Formula & Space group & System & Method & Remark & Result \\
\hline
LuSc₃S₄F₄ & I4mm & biaxial ε_∥ = +0.75%, (110) plane & GGA-PBEsol & - & energy relative to the unstrained structure 0.979 meV/atom; mean biaxial stress (tension positive) 1.491 GPa \\
BaAl2O4 & P6322 & +0.75% uniaxial strain along [1-100] & PET-MAD-S 1.6+D3(BJ) (machine-learned potential) & - & energy relative to the unstrained structure 0.287 meV/atom; applied uniaxial stress (σ > 0 for tension) 0.835 GPa \\
Zn2SiO4 & I-42m & +0.5% uniaxial strain along [001] & r²SCAN & - & energy relative to the unstrained structure 0.037 meV/atom; applied uniaxial stress (σ > 0 for tension) 0.238 GPa \\
LiZrPtGa & F4̄3m & biaxial ε_∥ = +1.5%, (001) plane & r²SCAN & - & energy relative to the unstrained structure 3.650 meV/atom; mean biaxial stress (tension positive) 2.594 GPa \\
GaAl4P5 & I-4 & +0.8% biaxial strain in the (001) plane & GFN1-xTB (tight binding) & - & energy relative to the unstrained structure 0.797 meV/atom; mean biaxial stress (tension positive) 0.738 GPa \\
InGaNAs & R3m & biaxial ε_∥ = -2%, (0001) plane & GGA-PBEsol & doubtful & energy relative to the unstrained structure 7.150 meV/atom \\
KNa₂TlBrCl₃ & Pm & biaxial ε_∥ = -3%, (001) plane & SevenNet-0 (machine-learned potential) & - & energy relative to the unstrained structure 4.670 meV/atom; mean biaxial stress (tension positive) -0.878 GPa \\
CsTlO₂ & R3̄m & biaxial ε_∥ = -0.75%, (0001) plane & r2SCAN+D3(BJ)-ATM & - & energy relative to the unstrained structure 1.202 meV/atom; mean biaxial stress (tension positive) -1.429 GPa \\
HfSn₂S₄Se₂ & Cm & biaxial ε_∥ = +2.4%, (001) plane & PET-OMAD-S+D3(BJ) (machine-learned potential) & - & energy relative to the unstrained structure 10.20 meV/atom; mean biaxial stress (tension positive) 2.980 GPa \\
TaRu3Ge2 & P4/mmm & -1.6% uniaxial strain along [001] & GGA-PBEsol & doubtful & energy relative to the unstrained structure 2.514 meV/atom \\
hexagonal diamond silicon & P6₃/mmc & uniaxial strain ε = +0.5% along [0001] & GGA-PBEsol & - & energy relative to the unstrained structure 0.290 meV/atom; applied uniaxial stress (σ > 0 for tension) 0.990 GPa \\
ScBiSb₂Se₂Te₄ & Pm & under biaxial strain of +1.5% in the (010) plane, other dimensions fixed & rVV10 & - & energy relative to the unstrained structure 3.038 meV/atom; mean biaxial stress (tension positive) 0.958 GPa \\